With SevenNet-l3i5 (machine-learned potential), we obtain for Zn3CaO4 in P1, triclinic a cell volume per atom of 14 Å^3/atom.

With HSE06 hybrid DFT, we obtain for InAl3Sb3As in P3m1 (-1% biaxial strain in the (11-20) plane) a cell volume per atom of 29 Å^3/atom.